r2SCAN+rVV10 gives monoclinic (P21/c) ZrO2 with Nd on 6.25% of the cation sites and compensating vacancies on 1.56% of the O sites (clamped to the polar phase's (111) plane at +2% biaxial strain, in its own lowest orientation, one quasi-random Zr30Nd2O63 cell) (remark: not checked against measurements) a mean static permittivity (at fixed strain) of 21.7, a static permittivity normal to the film (at fixed strain, with its long axis at about 55° to the film's normal, its twofold axis at about 55° to the film's normal and the normal within its obtuse angle) of 22.1, a mean optical permittivity of 4.98, a lowest principal static permittivity (at fixed strain) of 18.9, a middle principal static permittivity (at fixed strain) of 22.4 and a highest principal static permittivity (at fixed strain) of 23.9.
DFT-HSE06 gives Pd_Ba in tetragonal BaTiO3 [#99] (remark: the perfect host is probably unstable at 0 K) a zero phonon line (electron capture at charge +1) of 2.43 eV, a relaxation energy (electron capture at charge +1) of 1.07 eV, a mean phonon energy (electron capture at charge +1) of 66 meV, a lower bound on the Huang Rhys factor (electron capture at charge +1) of 16.1, a classical barrier to nonradiative capture (electron capture at charge +1) of 0.43 eV and an emission peak if radiative (electron capture at charge +1) of 1.36 eV.
DFT-HSE06 gives B on Mg's site next to a vacancy of Mg in MgO [Fm-3m] (charge 0, spin 1/2, about Cs symmetry, nucleus: O with 5 Mg at 2.02 to 2.07 Å, 3.06 Å from the atom with the most spin, mean of 2 alike) (remark: HSE06, which gave the structure, may spread the hole too far) an isotropic ¹⁷O hyperfine coupling a of -4.28 MHz, an axial ¹⁷O hyperfine coupling b (A∥ = a + 2b) of -6.78 MHz, a quadrupole coupling eQVzz/h of ¹⁷O of 0.98 MHz, a field-gradient asymmetry η of 0.43, a net spin on the atom (in its Voronoi cell) of 0.039 electrons and a net s spin on the atom (in its PAW sphere) of 0.001 electrons.
HSE06 on r2SCAN geometries gives an In atom (bonded to 5 O at 2.06 to 2.23 Å) in a-InGaZnO (In:Ga:Zn = 4:1:1) (melt-quench model no. 7, without defects) (remark: such values missed their lab check, which had only other elements; a learned potential made the glass) a quadrupole coupling C_Q of ¹¹⁵In of 199 MHz.
BEEF-vdW on rev-vdW-DF2 geometries gives an ordered monolayer of the phosphonic acid C11H23O3P (R-PO(OH)2 → RPO3H* + ½ H2, R = undec-10-enyl) on Ir(111) (clean surface) (surface density 5.24 molecules per nm², 1 in each cell) (remark: not checked against measurements; a thicker slab probably binds a little more strongly) a reaction energy per molecule (from the uncoated surface and the gas, negative if favourable) of -1.25 eV.
optB86b-vdW gives a parallel CdBr2 homobilayer with the stacking sequence AbC BcA (bottom-up stacking notation, uppercase anions) (remark: not checked against measurements) a valence band maximum relative to the vacuum above of -7.267 eV and a conduction band minimum relative to the vacuum above of -4.303 eV.
r2SCAN+rVV10 predicts that the reaction Zn(C2H5)2(g) → ZnC2H5* + C2H5* (dissociative adsorption) at two atoms of one trimer (bare As and bare As) on clean GaAs(111)B-2×2 (1.66 nm² cell) has a length of the new Zn-As bond in the product of 2.43 Å and a length of the new C-As bond in the product of 1.98 Å.
r2SCAN ΔSCF on r2SCAN+rVV10 geometries predicts that a C atom (bonded to 3 H and In, and to Ta of the surface; one of 2 alike) of intact adsorbed InMe3 on clean, distorted cubic TaN(100) surface (adsorbate coverage of 0.65 per nm²) (remark: not checked against measurements; the thin slab distorts; the surface is metastable, as it has a lower form; the slab is probably too thin, so it may be 0.4 eV off; at best metastable, as a reacted form is lower) has a core-level C 1s binding-energy shift (relative to C bonded to 3 H and In in gaseous InMe3, after adding the adsorbate-free surface's work function) of -1.42 eV, an initial-state part of the C 1s shift (relative to C bonded to 3 H and In in gaseous InMe3, after adding the adsorbate-free surface's work function) of 0.79 eV and a final-state (screening) part of the C 1s shift (relative to C bonded to 3 H and In in gaseous InMe3, after adding the adsorbate-free surface's work function) of -2.21 eV.
DFT-PBEsol predicts that rutile TiO2 with 2 Mg for Ti and 4 Sb for Ti in 12 formula units (lowest arrangement found, stress-free, space group Pmmn, the ideal rutile cell's axes a ≤ b) (remark: the same calculation in r2SCAN+rVV10 missed its lab check; undoped rutile TiO2 comes out much too soft) has a soft-mode frequency along a of 49 cm-1, a soft-mode frequency along b of 49 cm-1, a soft-mode frequency along c of 166 cm-1, a soft-mode share of the ionic permittivity along a of 0.32, a soft-mode share of the ionic permittivity along b of 0.32 and a soft-mode share of the ionic permittivity along c of 0.16.
rev-vdW-DF2 predicts that an ordered monolayer of the thiol C6HF5S (R-SH → RS* + ½ H2, R = pentafluorophenyl) on Ni(111) (clean surface) (surface density 3.21 molecules per nm², 2 in each cell) (remark: this kind of calculation missed its lab check) has a monolayer thickness (from the uncoated surface's top atom to the molecules', not counting H) of 5.8 Å.
PBEsol ΔSCF on r2SCAN geometries predicts that the F_O-V_Sn associate in α-SnO (charge -1, atom: F with 3 Sn at 2.27 to 2.34 Å and 4 O at 2.62 to 2.86 Å, part of the defect) (remark: such values missed their lab check, which had only other elements) has a core-level F 1s binding-energy shift (relative to F on O's site at charge +1) of -0.77 eV.
DFT-r2SCAN gives N on O's site in alpha-Al2O3 [R-3c] (net spin 0 μB at charge +1 and 1 μB at charge 0) (remark: the spin is unsure; this method missed its lab check) a transition level above valence band (+1/0) of 0.31 eV and a transition level below conduction band (+1/0) of 6.84 eV.
r2SCAN on HSE06 geometries predicts that Sc on Zr's site next to Ta on Zr's site in monoclinic ZrO2 [P21/c] (charge +1, spin 1/2, about C1 symmetry, nucleus: Ta with 7 O at 1.94 to 2.22 Å, part of the defect, 4.83 Å from the atom with the most spin) (remark: transition-metal guests' couplings missed their lab check; the isotropic part lacks core polarization; in a test radical the isotropic part was over 25% off the all-electron value) has an axial ¹⁸¹Ta hyperfine coupling b (A∥ = a + 2b) of 0.04 MHz.
r2SCAN on HSE06 geometries predicts that Sn on Al's site in wurtzite AlN [P63mc] (charge 0, spin 1/2, about Cs symmetry, nucleus: N with 4 Al at 1.89 to 1.90 Å, 3.49 Å from the atom with the most spin) (remark: this charge is never the stable one; in a test radical the isotropic part was over 25% off the all-electron value) has an isotropic ¹⁴N hyperfine coupling a of 7.75 MHz and an axial ¹⁴N hyperfine coupling b (A∥ = a + 2b) of 0.57 MHz.
r2SCAN+rVV10 gives antipolar o-ZrO2 (Pbca) with 3.12% of cation sites occupied by Ba and 6.25% by Nb (σ = 0, single SQS configuration, Zr29Nb2BaO64) a volume per cation site of 33.93 Å³.
PBE0-D3(BJ) on r2SCAN+rVV10 geometries predicts that the reaction Si-O + H2 → Si-H + H-O of one molecule with one Si-O bond in amorphous ZrSiO4 (at one 1.65 Å bond picked as typical, with the attacked Si bonded to 4 O, and the leaving O to 1 Si and 2 Zr at angles of 98° and 139° to the bond) (remark: a learned potential made the glass; the attacked bond doesn't fully break) has a computed gap of the cell at Γ (at the transition state) of 6.00 eV and a computed gap of the cell at Γ (in the product) of 5.85 eV.
r2SCAN on r2SCAN+rVV10 geometries predicts that a surface Ti atom (bonded to H and 9 Ti, and to S of the adsorbate; 0.1 Å below the adsorbate-free surface's top heavy atom) beside reacted EtSH (split into C2H5S (on Ti) and H (on Ti)) on bare Ti(0001) (coverage 0.84 per nm²) (remark: other products may be lower) has a Bader charge of Ti (ground state) of 0.34 e and a Bader charge of Ti (with the core hole, counting its charge) of -0.32 e.
DFT-r2SCAN gives a Zn atom (bonded to 5 O at 1.95 to 2.45 Å) in amorphous Ga-Zn oxide (Ga:Zn = 2:1) (defect-free, quenched sample 6) (remark: such values missed their lab check; a learned potential made the glass) a quadrupole coupling C_Q of ⁶⁷Zn of 25.4 MHz and a field-gradient asymmetry η of 0.72.
r2SCAN on r2SCAN+rVV10 geometries gives an F atom (bonded to Hf of the surface) of reacted MoF6 (split into F5Mo (on Hf and O) and F (on Hf)) on fluorinated m-HfO2(001) with 7.6 bridging F/nm² (adsorbate coverage of 0.95 per nm²) (remark: one of several forms of this termination; the surface is metastable, as it has a lower form; other products may be lower) a Bader charge of F (ground state) of -0.67 e, a Bader charge of F (with the core hole, counting its charge) of 0.04 e and an adsorbate's gain of Bader electrons with the core hole (which overstates the charge transfer) of 0.19.
r2SCAN on r2SCAN+rVV10 geometries predicts that a surface Si atom (bonded to Si, and to 3 O of the adsorbate; 1.7 Å below the adsorbate-free surface's top heavy atom) beside reacted RuO4 (split into ClO2Ru (with Cl from the slab, on Si) and 2 × O (on Si)) on Si(111):Cl with a single Cl on every topmost Si atom (adsorbate coverage of 0.87 per nm²) (remark: other products may be lower) has a Bader charge of Si (ground state) of 2.36 e and a Bader charge of Si (with the core hole, counting its charge) of 2.13 e.
DFT-HSE06 gives interstitial O near the interface of amorphous HfO2 on amorphous Al2O3 (4.4 Å into the amorphous HfO2 from interface 2, bonded to 1 Hf + 2 O at charge +2, bonded to 3 Hf at charge -2) (remark: one site in one model; a metastable level; not converged with the cell's size; this method missed its lab check) a transition level above valence band of amorphous HfO2 (0/-1) of 1.90 eV, a transition level below conduction band of amorphous HfO2 (0/-1) of 3.66 eV, a transition level above valence band of amorphous Al2O3 (0/-1) of 1.64 eV and a transition level below conduction band of amorphous Al2O3 (0/-1) of 3.80 eV.
r2SCAN+rVV10 on rescaled r2SCAN geometries predicts that N_i in NiSi2 [#225] (at 1 bar N2, assuming no compound formation) (remark: not checked against measurements) has a log10 of the solubility in N atoms per host atom (100 °C) of -23.5, a log10 of the solubility in N atoms per host atom (400 °C) of -14.6 and a log10 of the solubility in N atoms per host atom (800 °C) of -10.4.
optB88-vdW//rev-vdW-DF2 predicts that the surface reaction cyclo[C(CHCH2)CHCHCHCH]* -> cyclo[C(CHCH)CHCHCHCH]* + H* on mixed Ni–Si-terminated NiSi(010) (cell setting with b < a < c) (remark: the same calculation in rev-vdW-DF2 missed its lab check) has an activation barrier from the adsorbed reactant of 1.76 eV.
r2SCAN+rVV10 gives a shorted capacitor of wurtzite AlN (0001) between Ti-ended TiN(111) electrodes (8 cation planes thick, rock-salt TiN strained to fit the film, abrupt single-domain model, with 1/3 N removed for each outermost cation at its top interface, polarized toward the top interface, planes counted from the interface that the polarization points away from) (remark: not checked against measurements) a mean cation Bader charge in cation plane 1 of 2.39 e, a mean cation Bader charge in cation plane 2 of 2.40 e, a mean cation Bader charge in cation plane 3 of 2.40 e, a mean cation Bader charge in cation plane 4 of 2.40 e, a mean cation Bader charge in cation plane 5 of 2.40 e and a mean cation Bader charge in cation plane 6 of 2.40 e.